Computed values

Formula; Symmetry; System; Theory; Remark; Result
amorphous In-Ga-Zn oxide (In:Ga:Zn = 3:2:1); -; "O atom (bonded to 4 In; 3.57 Å from the defect) at an O vacancy holding one H (charge +1; as H on metal; the missing O was bonded to 2 In and 2 Ga; nearest metals Ga at 2.1 Å, In at 2.2 Å, In at 2.2 Å, Ga at 2.4 Å and In at 3.5 Å)"; HSE06 on r2SCAN geometries; "such values missed their lab check; a learned potential made the glass"; ¹⁷O quadrupolar coupling constant C_Q 2.94 MHz
electron-induced heterolytic cleavage BClBr → BCl⁺ + Br⁻ in the gas phase; -; -; r2SCAN-D4//ωB97X-D3(BJ); not checked against measurements; minimum energy thermochemically required for the reaction at 0 K 9.38 eV
low-density amorphous structure of InGaZnO4 at 4.75 grams per cubic centimetre; -; "Zn atom (neighbours O at 1.94, 1.96, 2.00 and 2.21 Å; nearest metal Ga at 3.08 Å; 2.61 Å from the defect) at interstitial H (charge +1; as a hydroxyl; nearest metals Zn at 2.6 Å, In at 2.6 Å, In at 2.7 Å, Ga at 3.3 Å and Ga at 3.6 Å)"; LAK on r2SCAN geometries; "such values missed their lab check; a learned potential made the glass; includes a lasting rearrangement of the glass; the sign means little, as η is near 1"; "⁶⁷Zn C_Q 14.7 MHz; quadrupolar asymmetry parameter ηQ 0.99"
non-polar orthorhombic (Pbcn) HfO2 with Cd on 3.12% of the cation sites and compensating vacancies on 1.56% of the O sites; -; stress-free, one quasi-random Hf31CdO63 cell; r2SCAN+rVV10; not checked against measurements; "shortest lattice parameter of the pseudocubic cell 4.911 angstrom; intermediate pseudocubic lattice parameter 5.212 angstrom; long-axis lattice parameter of the pseudocubic cell 5.704 angstrom"
Cu; No. 225; H atom adsorption on the (111) surface, H* on the fcc site in the middle of the terrace (CN = 3 to terrace Cu), one adsorbate per 7.6 Å step length, non-reconstructed (332) vicinal slab, 11.7 Å terraces, close-packed B-step with a triangular microfacet; PBEsol; converged only to about 0.04 eV; change in work function (Φ − Φ_clean) 0.03 eV
initially unpassivated aluminum (100) surface with fluorine adsorbed to an areal density of 25.1 atoms/nm²; -; periodic surface cell, 1.27 nm² in area; r2SCAN+rVV10; "a rebuilt layer, which a real surface needn't reach; from a provisional projection"; "F-Al ICOHP (avg.), added F attached to 2 Al -4.95 eV; ⟨ICOBI⟩(F–Al), added F, CN_Al = 2 0.37"
gas-phase reaction SnCl2(NMe2)2 → SnCl2(NMe2) + NMe2; -; -; r2SCAN-D4//PBE0-D3(BJ); not checked against measurements; bond strength as the dissociation enthalpy at T = 298 K 174.0 kJ/mol
corundum (Al2O3); -; P_Al center, neutral charge state, isotropic average; r2SCAN + T-matrix and Boltzmann transport; this method missed its lab check; "κ_lat(300 K) at a defect concentration of 1×10¹⁷ cm⁻³ 39.5 W/m-K; lattice thermal conductivity at 300 K for a defect concentration of 1 × 10¹⁸ cm⁻³ 39.4 W/m-K; κph (T = 300 K, n_def = 1 × 10¹⁹ cm⁻³) 38.3 W/m-K; κL at 300 K with 1 × 10²⁰ defects/cm³ 31.6 W/m-K; lattice thermal conductivity at 300 K for a defect concentration of 1 × 10²¹ cm⁻³ 17.9 W/m-K"
niobium–indium neutral-atom pair in isolation; -; lowest electronic state found, relative to the separated-atom limit; scalar-relativistic MP2; "not checked against measurements; less sure, as one determinant describes the pair poorly"; pair interaction energy at an interatomic distance of 1.8 Å 8.803 eV
sulfur–potassium neutral-atom pair in isolation; -; head-on impact, CM-frame energies, lowest electronic state obtained; scalar-relativistic Hartree-Fock; not checked against measurements; "distance of closest approach r0 at E = 1 eV 2.044 angstrom; distance of closest approach r0 at E = 3 eV 1.898 angstrom; distance of closest approach r0 at E = 10 eV 1.602 angstrom; distance of closest approach r0 at E = 30 eV 1.262 angstrom; distance of closest approach r0 at E = 100 eV 0.971 angstrom; distance of closest approach r0 at E = 300 eV 0.699 angstrom"
Cu on Mo's site in free-standing monolayer 2H-MoTe2; -; -; rev-vdW-DF2; such values missed their lab check; "E(-1/0) - E_VBM 0.67 eV; E_CBM - E(-1/0) 0.44 eV; charge-state transition energy E(0/-1) on the absolute vacuum scale -4.42 eV; E(-2/-1) - E_VBM 1.31 eV; E_CBM - E(-2/-1) -0.20 eV; charge-state transition energy E(-1/-2) on the absolute vacuum scale -3.77 eV"
SiCl2CH3/PtSi(011), Si-terminated, axes b < a < c; -; -; r2SCAN+rVV10//rev-vdW-DF2; the same calculation in rev-vdW-DF2 missed its lab check; formation energy with CH4(g), SiH4(g), HCl(g) and H2(g) as reference species -2.84 eV
the Σ3 (552)/(112)[1-10] asymmetric tilt grain boundary in CsCl-type IrAl; -; -; RPBE; not checked against measurements; grain boundary formation energy 1.287 J/m2
restructured bare (010) surface of β-Ga2O3 following adsorption of 15.3 molecules of HCl per square nanometer; -; removal of one surface atom as H2O(g), periodic surface cell, 1.37 nm² in area; HSE06//r2SCAN+rVV10; "not checked against measurements; a rebuilt layer, which a real surface needn't reach; an upper bound"; energy required for removal at the least strongly held site found, any ligands being taken from the surface 0.72 eV
gaseous Ti(OMe)2; -; name: dimethoxotitanium; ωB97X-D3(BJ); -; "Ti–O interatomic distance (central atom to ligand) 1.820 angstrom; O–Ti–O angle 166 °"
4H-SiC; -; W_i center, 4H phase, neutral defects at a density of 1×10^20 cm^-3; PBEsol (partly with r2SCAN force constants) + T-matrix and Boltzmann transport; "the same calculation in r2SCAN missed its lab check; from a small supercell, whose images affect the defect strongly; the force constants are rough"; "average inverse relaxation time for phonon-defect scattering at 2 THz 5.0 ns⁻¹; average inverse relaxation time for phonon-defect scattering at 3 THz 43 ns⁻¹; average inverse relaxation time for phonon-defect scattering at 4 THz 330 ns⁻¹; average inverse relaxation time for phonon-defect scattering at 6 THz 330 ns⁻¹; average inverse relaxation time for phonon-defect scattering at 8 THz 190 ns⁻¹; average inverse relaxation time for phonon-defect scattering at 12 THz 210 ns⁻¹"
gaseous SiH(OMe)3; -; name: trimethoxysilane; ωB97M-V//ωB97X-D3(BJ); -; energy of the relaxed cation relative to the cation at the neutral geometry -0.73 eV
amorphous In-Zn oxide (In:Zn = 1:3); -; "In atom (neighbours O at 2.08, 2.12, 2.14, 2.19 and 2.28 Å; nearest metal Zn at 3.06 Å; 5.3 Å from the defect) at an O vacancy (charge +1; the missing O was bonded to 2 In and 2 Zn; nearest metals In at 2.0 Å, Zn at 2.4 Å, In at 2.5 Å, Zn at 2.7 Å and Zn at 2.8 Å)"; LAK on r2SCAN geometries; "a learned potential made the glass; it may ionize in a larger cell; this form is never the stable one in HSE06"; "s contribution to the local spin moment in the PAW sphere 0.005 electrons; atomic p spin population (PAW sphere) 0.002 electrons; l = 2 spin population in the atom's PAW augmentation sphere 0.000 electrons"
adlayer of MeCp on Si-terminated HfSi(210) (axes b < c < a); -; slab area 1.07 × 10⁻¹⁴ cm² per cell; optB88-vdW//rev-vdW-DF2; not checked against measurements; "average formation energy per adsorbate at a coverage of 0.9 nm⁻², relative to gas-phase CH4 and H2 4.77 eV; average formation energy per adsorbate at a coverage of 1.9 nm⁻², relative to gas-phase CH4 and H2 4.78 eV; average formation energy per adsorbate at a coverage of 2.8 nm⁻², relative to gas-phase CH4 and H2 5.04 eV; average formation energy per adsorbate at a coverage of 3.7 nm⁻², relative to gas-phase CH4 and H2 5.41 eV"
dehydrated a-SiO2 (strained, exposed Si sites, 1.4 free OH nm⁻²); -; "Si atom (in Cl5Si2; bonded to 2 Cl and Si, and to O of the surface) of reacted Si2Cl6 (split into Cl5Si2 (on O) and Cl (on Si)), adsorbed at an areal density of 0.69/nm²"; r2SCAN+rVV10; "one small patch, and a learned potential made the glass; the surface is metastable, as it has a lower form; other products may be lower"; "min. Si-Cl bond distance 2.04 angstrom; longest Si–Cl bond length 2.05 angstrom; d(Si–Si) 2.36 angstrom; Si(adsorbate)-O(surface) bond distance 1.61 angstrom; z coordinate relative to the highest non-hydrogen atom of the slab without adsorbate 0.5 angstrom"
isolated slab with 4 metal-atom layers built from bulk ferroelectric Pca21 HfO2 in the (111) orientation; -; Ps along c, 1 × (F⁻ adsorbed on the + face, F replacing O on the − face) per cell of area 45 Å²; HSE06 on r2SCAN+rVV10 geometries; "not checked against measurements; the k-mesh can miss a band edge"; "electron affinity of the P+ face measured from the bulk EC 2.56 eV; electron affinity (EA) based on the bulk conduction band edge, on the face with negative polarisation charge 1.90 eV"
first intermediate in the aqueous cleavage of the Si-N bond of Si(NH2)(OH)2-NHSiH3 (a cluster model of silicon nitride) by water; -; "3 further explicit waters, in pure water, associative path; at this point: adduct"; B3LYP-D4/C-PCM; -; internuclear distance of the scissile Si–N bond to the leaving group 1.737 angstrom
reactant complex of the gas-phase ligand exchange SiH3N(CH3)2 + Al(C2H5)3 → SiH2(CH2CH3)(N(CH3)2) + AlH(C2H5)2; -; spin multiplicity 1; r2SCAN-D4//ωB97X-D3(BJ); not checked against measurements; 298 K enthalpy referenced to the isolated reactants -89.3 kJ/mol
bare NiSi(010), in the setting Pnma, whose b is the shortest axis; -; "P atom (in PH2; bonded to 2 H, and to 2 Si of the surface) of reacted PH3 (split into PH2 (on Si) and H (on Si)), coverage 0.89 per nm²"; RPBE ΔSCF on r2SCAN+rVV10 geometries; "not checked against measurements; the thin slab distorts; the surface is metastable, as it has a lower form; other products may be lower"; XPS chemical shift of P 2p3/2 vs. P bonded to 3 H in PH3(g) (adsorbate-free surface work function added) -2.22 eV
Si–O bond cleavage in SiH(OH)2–OSiH3 (HSQ cluster model) by HF in aqueous solution; -; associative pathway, 3 additional explicit waters, etchant concentration 1 mol/L; ωB97M-V/SMD//B3LYP-D4; this method missed its lab check; ΔE_elec of the product complex vs. separated reactants -48.9 kJ/mol
L12 LaSn3; -; -; TASK; "not checked against measurements; the lattice has imaginary phonons at 295 K in one or more functionals"; "AFS (sum of spin-up and spin-down) 32.1 Å⁻²; average carrier speed at the Fermi level 10.8 ×10⁵ m/s; N(EF) 0.579 states/(eV atom)"
gas-phase reaction SiF3(SH) → SiF3 + SH; -; -; a collision-limit estimate on r2SCAN-D4//PBE0-D3(BJ); not checked against measurements; "upper-limit estimate of log10(k∞ / s⁻¹) at T = 200 °C -25.4; upper-limit estimate of log10(k∞ / s⁻¹) at T = 300 °C -17.9; upper-limit estimate of log10(k∞ / s⁻¹) at T = 400 °C -12.7"
CHCH2CCCH* fragmentation step giving CH2CCCH* + CH* on an Rh(211) slab; -; -; optB88-vdW//rev-vdW-DF2; the same calculation in rev-vdW-DF2 missed its lab check; activation barrier relative to the adsorbed reactant 0.81 eV
decomposition of surface-bound CNC(CH3)NCHO to surface-bound CNC(CH3)NCO and hydrogen adatom on Ir(111); -; -; rev-vdW-DF2; this method missed its lab check; activation barrier relative to the adsorbed reactant 0.73 eV
rhodium–cadmium neutral-atom pair in isolation; -; lowest unrestricted SCF solution located; scalar-relativistic r2SCAN; -; "net number of unpaired electrons at 0.35 Å 3; net number of unpaired electrons at 0.4 Å 5; net number of unpaired electrons at 0.45 Å 5; net number of unpaired electrons at 0.5 Å 5; net number of unpaired electrons at 0.6 Å 1; net number of unpaired electrons at 0.7 Å 1"
gas-phase reaction cyclo[CH2CHCHCH2CHCHCHCH] → cyclo[CHCHCHCHCHCHCHCH] + H2; -; -; transition-state theory on ωB97M-V//PBE0-D3(BJ) with Lindemann falloff; this method missed its lab check on main-group rates; log10 of the rate coefficient in s⁻¹ at 300 °C with N2 as bath gas at 100 Pa -14.7
isolated slab with 6 metal-atom layers built from bulk ferroelectric Pca21 Hf0.5Zr0.5O2 in the (010) orientation; -; polar c axis, alternating Hf and Zr planes, under +1.5% biaxial strain, clean surfaces; r2SCAN+rVV10; not checked against measurements; parent-crystal energy at the film's strain, referenced to the bulk monoclinic P21/c phase at zero strain 57.3 meV per cation